| Formula | Case | Method | Remark | Hf 4f7/2 binding energy shift relative to the substrate peak [eV] | Initial-state contribution to the substrate-referenced hafnium 4f7/2 binding-energy shift [eV] | Final-state (screening) contribution to the Hf 4f7/2 binding energy shift from the substrate line [eV] |
|---|---|---|---|---|---|---|
| hydroxylated monoclinic HfO2(-111), with 2.3 terminal OH and 2.3 bridging OH per nm² | surface Hf atom (bonded to 6 O, and to N of the adsorbate; 1.5 Å below the adsorbate-free surface's top heavy atom; one of 2 alike) beside intact adsorbed W(NtBu)2(NMe2)2, coverage 0.57 per nm² | r2SCAN ΔSCF on r2SCAN+rVV10 geometries | its lab check passed, but had no case like this; at best metastable, as a reacted form is lower; less sure for a transition metal in a compound | -0.06 | -0.05 | -0.01 |